DFT-r2SCAN gives AIS (Pna2₁) an electron density of states mass of 0.14 m_e, an effective density of conduction states at 300 K of 1.4e+18 per cm³, a distance to the next conduction band of 1.34 eV, a hole mass of 1.1 m_e, a hole density of states mass of 1.4 m_e and an effective density of valence states at 300 K of 4e+19 per cm³.
DFT-r2SCAN predicts that CuSrBaO₃ (Imm2) has an electron density of states mass of 11 m_e, an effective density of conduction states at 300 K of 8.9e+20 per cm³, a distance to the next conduction band of its spin of 0.96 eV, a hole mass of 0.75 m_e, a hole density of states mass of 7.5 m_e and an effective density of valence states at 300 K of 5.2e+20 per cm³.
DFT-r2SCAN gives Rb3PbHg2F9 (P-3m1) an electron density of states mass of 0.42 m_e, an effective density of conduction states at 300 K of 6.9e+18 per cm³, a distance to the next conduction band of 2.57 eV, a hole mass of 0.83 m_e, a hole density of states mass of 1.3 m_e and an effective density of valence states at 300 K of 3.7e+19 per cm³.
DFT-r2SCAN predicts that ThCe₂Sr₃N₆ (C2/m) has an electron density of states mass of 16 m_e, an effective density of conduction states at 300 K of 1.6e+21 per cm³, a distance to the next conduction band of 0.00 eV, a hole mass of 1.2 m_e, a hole density of states mass of 3.6 m_e and an effective density of valence states at 300 K of 1.7e+20 per cm³.
r²SCAN+rVV10 predicts that MnFeSe2 (P-4m2) has an electron density of states mass of 3.3 m_e, an effective density of conduction states at 300 K of 1.5e+20 per cm³, a distance to the next conduction band of its spin of 0.29 eV, a hole mass of 6.1 m_e, a hole density of states mass of 7.9 m_e and an effective density of valence states at 300 K of 5.6e+20 per cm³.
r²SCAN+rVV10 gives ThCu₂Tl₂Te₄ (C2/m) an electron density of states mass of 0.82 m_e, an effective density of conduction states at 300 K of 1.9e+19 per cm³, a distance to the next conduction band of 0.82 eV, a hole mass of 1.1 m_e, a hole density of states mass of 1.5 m_e and an effective density of valence states at 300 K of 4.5e+19 per cm³.
r²SCAN+rVV10 predicts that PdCsI₂Br₆ (C2) has an electron density of states mass of 2.4 m_e, an effective density of conduction states at 300 K of 9.1e+19 per cm³, a distance to the next conduction band of its spin of 0.08 eV, a hole mass of 8.4 m_e, a hole density of states mass of 7.8 m_e and an effective density of valence states at 300 K of 5.5e+20 per cm³.
r²SCAN+rVV10 gives BiRbTeSe (R3m) an electron density of states mass of 0.26 m_e, an effective density of conduction states at 300 K of 3.3e+18 per cm³, a distance to the next conduction band of 1.04 eV, a hole mass of 1.4 m_e, a hole density of states mass of 6.5 m_e and an effective density of valence states at 300 K of 4.2e+20 per cm³.
r²SCAN+U gives PaCoPbO₅ (C2/c) an electron density of states mass of 23 m_e, an effective density of conduction states at 300 K of 2.8e+21 per cm³, a distance to the next conduction band of its spin of 0.45 eV, a hole mass of 3.7 m_e, a hole density of states mass of 4.3 m_e and an effective density of valence states at 300 K of 2.2e+20 per cm³.
r²SCAN+rVV10 predicts that zirconium molybdate (P3̄m1) has an electron density of states mass of 2.4 m_e, an effective density of conduction states at 300 K of 9.1e+19 per cm³, a distance to the next conduction band of 0.00 eV, a hole mass of 3.9 m_e, a hole density of states mass of 12 m_e and an effective density of valence states at 300 K of 1e+21 per cm³.
DFT-r2SCAN gives Zr₂ZnNaF₁₁ (C2/m) an electron density of states mass of 14 m_e, an effective density of conduction states at 300 K of 1.4e+21 per cm³, a distance to the next conduction band of 0.30 eV, a hole mass of 3.4 m_e, a hole density of states mass of 10 m_e and an effective density of valence states at 300 K of 8.2e+20 per cm³.
r²SCAN+rVV10 gives C₁₂H₁₆AgClN₄O₆ (P4̄2₁c) an electron density of states mass of 13 m_e, an effective density of conduction states at 300 K of 1.2e+21 per cm³, a distance to the next conduction band of 0.00 eV, a hole mass of 23 m_e, a hole density of states mass of 15 m_e and an effective density of valence states at 300 K of 1.5e+21 per cm³.